Task: estimate the vdW-DF2 result for Sc3Hf2ZrRu6 (Immm, #71).
Answer: calculated band gap E_g 0.00 eV

Q: What does GW (G0W0@r²SCAN) give for NaLiZrSe3 (C2/m)?
A: The calculated band gap E_g is 2.22 eV.

Task: estimate the HSE06 result for Al4N3As (Cm, #8) (remark: doubtful).
Answer: calculated band gap E_g 0.27 eV

Q: What does PBEsol give for CsScSe2 (R-3m)?
A: The calculated band gap E_g is 1.15 eV.